{"formula": "RbInI4O12", "sg": "#5", "xc": "SOGGA", "average electron effective mass [m_e]": 1.86}
{"formula": "Mg7Se5Te2", "sg": "#160", "xc": "DFT-r2SCAN", "average electron effective mass [m_e]": 0.22}
{"formula": "Gd2CN2O2", "sg": "P-3m1", "case": "-0.75% biaxial strain in the (0001) plane", "xc": "MS1", "remark": "doubtful", "average electron effective mass [m_e]": 4.97}
{"formula": "silicon tetrahydride", "sg": "#217", "case": "-1.6% biaxial strain in the (111) plane", "xc": "r²SCAN+D3(BJ)", "remark": "doubtful", "average electron effective mass [m_e]": 0.83}
{"formula": "Cu3ClI2", "sg": "#44", "xc": "DFT-HSE06", "average electron effective mass [m_e]": 0.23}
{"formula": "CaTiN2", "sg": "#122", "xc": "DFT-HSE06", "remark": "doubtful", "average electron effective mass [m_e]": 1.23}
{"formula": "Sr2CaGa2P4", "sg": "#1", "case": "+1.5% uniaxial strain along [100], other dimensions held", "xc": "DFT-PBEsol", "average electron effective mass [m_e]": 0.39}
{"formula": "FePTe", "sg": "#14", "xc": "WC", "average electron effective mass [m_e]": 1.27}
{"formula": "GaAl3P2Sb2", "sg": "#8", "case": "+1% biaxial strain in the (001) plane", "xc": "DFT-PBEsol", "remark": "doubtful: the gap is so narrow that the bands may be inverted", "average electron effective mass [m_e]": 0.33}
{"formula": "B4SbAsP2", "sg": "Pm", "case": "+3% shear strain between [010] and [001]", "xc": "AM05", "remark": "doubtful: the gap is so narrow that the bands may be inverted", "average electron effective mass [m_e]": 0.31}
{"formula": "C8H10BrNO", "sg": "#2", "xc": "r²SCAN+D3(BJ)", "average electron effective mass [m_e]": 2.77}
{"formula": "Ba4Au2SbP", "sg": "P2/m", "xc": "DFT-r2SCAN", "average electron effective mass [m_e]": 0.29}